First-principles data

Crystal; Case; Method; Remark; E(+1/0) - E_VBM [eV]; E_CBM - E(+1/0) [eV]; E(0/-1) - E_VBM [eV]; E_CBM - E(0/-1) [eV]
hexagonal molybdenum(IV) telluride; Auᵢ; DD-RSH-CAM; "a lower state may be missing; spin-orbit coupling matters here, and is left out; less sure for a partly filled d or f shell; a charge may not be stable; this method missed its lab check"; 0.89; 0.25; 0.97; 0.17